Calculations on a neutral Nb vacancy (site 1 of 3) in LiNb4O6 (Pmmm) (33-atom cell, from the pure elements) with r2SCAN meta-GGA yield a formation energy of 2.75 eV. With TASK, we obtain for a two-dimensional (2D) nanosheet of Ge2Bi2Se5 an ionization potential of 5.52 eV. With rev-vdW-DF2, we obtain for the (100) face of Cu2HfS3 (#11) (thickness t = 6.0 Å) a computed smallest direct gap of 0.818 eV. With r2SCAN meta-GGA, we obtain for a Ge substitutional on Sn (6-fold site) in PdNiAu2Sn4 (#10) (1 out of 16) a lattice constant a of 5.482 Å, a lattice constant b of 4.134 Å, a lattice constant c of 7.148 Å, a mean distance from the doped site to its 6 nearest neighbours of 2.647 Å and a change in volume per atom of -1.056 %. Calculations on a W substitutional on Ti in TiRhAs (#157) (1 out of 9) with rev-vdW-DF2 yield a density of states within about 0.4 eV of the Fermi level of 0.631 states/eV per atom. With HISS, we obtain for the (010) surface of K2CdO2 (Pbcn) (12.3 Å film) a computed smallest direct gap of 2.753 eV. With DFT (PBEsol), we obtain for S substituting for C in 2H-SiC (P63mc) (1 in 18) a reflectance at 589 nm of 11.90 %, a refractive index at 589 nm of 2.044, an extinction coefficient at 589 nm of 0.121 and an extinction coefficient at 193 nm of 2.600. Calculations on Si substituting for As in K2Ca2PAs (P4mm) (1 in 4) with SCAN0 yield a net spin moment of the cell of 1 μB and a largest spin moment on one atom of 0.222 μB. Calculations on a two-dimensional (2D) nanosheet of orthorhombic thallium(I) bromide (4 monolayers) with TM yield an electron affinity of 2.81 eV. With HSE06 hybrid DFT, we obtain for Rb2MnF5 (P4/mmm) (remark: not the ground state) a shear modulus (Hill average) of 11.23 GPa, a Young's modulus (Hill average) of 28.84 GPa, an elastic constant C11 of 37.90 GPa, an elastic constant C12 of 4.77 GPa, an elastic constant C13 of 12.61 GPa and an elastic constant C33 of 81.33 GPa. With N12, we obtain for a neutral vacant N site (site 4 of 4) in Hf2Zr5C3N4 (#8) (42-atom host supercell) a density of states within about 0.4 eV of the Fermi level of 0.233 states/eV per atom. Calculations on V substituting for Hf in Hf2ZrTiSe8 (C2/m) (1 in 8) with r²SCAN+D3(BJ) (remark: doubtful: the moment doesn't fit the electron count, so bands are partly filled on this k-mesh) yield a net spin moment of the cell of 1.75 μB and a largest spin moment on one atom of 1.720 μB. With DFT (PBEsol), we obtain for a neutral Pd antisite on the Ga site in ZrPd5Ga (#123) (28-atom host supercell) a density of states within about 0.4 eV of the Fermi level of 0.472 states/eV per atom. With r2SCAN meta-GGA, we obtain for Hf2CN4 (P-3m1) a lattice constant a of 3.515 Å and a lattice constant c of 8.040 Å. Calculations on the (110) face of TaPt3Ni (#15) (thickness t = 8.5 Å) with HSE06 hybrid DFT yield a density of states within about 0.2 eV of the Fermi level of 0.581 states/eV per atom. With PET-MAD-S 1.6 (machine-learned potential), we obtain for ScAsTe (#129) (remark: without LO-TO splitting) a highest zone-center phonon frequency of 199 cm⁻¹. Calculations on Ta2Ti (P63/mmc) with PBEsol+DMFT yield a largest lasting moment of a d shell in the paramagnet of 0.200 μB, a largest instantaneous moment of a d shell of 1.615 μB and a mass enhancement of the quasiparticles of 1.093. With rev-vdW-DF2, we obtain for a two-dimensional (2D) nanosheet of SnAsSe3 (#160) (2 monolayers) a density of states within about 0.2 eV of the Fermi level of 0.524 states/eV per atom. With r2SCAN meta-GGA, we obtain for a neutral vacant Sc site in Sc4TiAl3 (#123) (32-atom supercell, referenced to the pure elements) (remark: doubtful: it includes the strain energy of another functional's geometry) a formation energy of 2.38 eV. Calculations on a Cl substitutional on Se (site 2 of 3) in Pd3NiSe8 (#12) (1 out of 24) with rVV10 yield a substitution energy of -0.49 eV. With HSE06 hybrid DFT, we obtain for a Cd substitutional on Cu (site 2 of 2) in Cu4NiSi2S7 (#1) (1 out of 8) a net spin moment of the cell of 3 μB and a largest spin moment on one atom of 1.463 μB. When bulk LiYF4 (scheelite, I41/a) is measured, the band gap is 10.3 eV (single crystal). Calculations on the (001) face of tetragonal yttrium lithium fluoride (thickness t = 8.0 Å) with MGGAC yield a computed smallest direct gap of 8.290 eV. Calculations on Y2SnTe4 (#12) with r2SCAN meta-GGA yield a shortest distance between two atoms of 3.031 Å. Calculations on the (10-11) surface of YAgSSe (R-3m) (11.2 Å film) with MS1 (remark: doubtful: it includes the strain energy of another functional's geometry) yield a surface energy of 0.70 J/m².